SiO2(101) (α-cristobalite, 4.9 single silanols/nm²), band of the C-C stretch of CH bonded to two C and Zr (mixed with the bend of CH bonded to two C and Zr; the higher in wavenumber of 2 such; 2 modes per cell) at the reacting site after the step O-SiMe3* + ZrCp(NMe2)3 → O-Zr(C5H5)(NMe2)2* + SiMe3(NMe2) (earlier: SiMe3(NMe2) binds at O-H and loses NMe2 as HNMe2), cell area 1.6 nm² by r²SCAN+rVV10 (remark: such values missed their lab check in r2SCAN+rVV10; the product may have lower forms) → minimum harmonic wavenumber among the band's modes 1390 cm-1, harmonic wavenumber of the highest mode in the band 1395 cm-1
adsorbed CH3OH on Si–Ti-terminated C54-TiSi2(131) (lattice constants ordered a < b < c) by RPBE//rev-vdW-DF2 (remark: the same calculation in rev-vdW-DF2 missed its lab check) → adsorbate binding energy (negative = attractive) -0.77 eV, formation energy relative to CH4(g), H2O(g) and H2(g) 0.51 eV
hydroxylated monoclinic ZrO2(001), with 7.5 bridging OH per nm², reaction O-Ta(NMe2)4* + H2O → O-Ta(NMe2)3(OH)* + HNMe2 (co-reactant's ligand exchange; following O-H* + Ta(NMe2)5 → O-Ta(NMe2)4* + HNMe2; the grafted Ta is bonded to two O of the surface), 1.07 nm² cell by HSE06-D3(BJ)//r²SCAN+rVV10 (remark: r2SCAN+rVV10 missed its lab check on barriers; a higher saddle may lie on the way; the barrier may be largely the molecule's release from another site; the saddle covers only a later part of the step) → transition-state energy above the adsorbed reactants 0.97 eV, ETS relative to the separated reactants 0.34 eV
HfSiO4 in I41/amd, tetragonal, Vac_O-F_O pair, charge -2, spin 1/2, about Cs symmetry, nucleus: O with 1 Si at 1.62 Å and 2 Hf at 2.11 to 2.25 Å, 3.91 Å from the atom with the most spin, mean of 2 alike by r²SCAN on HSE06 geometries (remark: the sign means little, as η is near 1) → ¹⁷O quadrupolar coupling constant CQ 2.36 MHz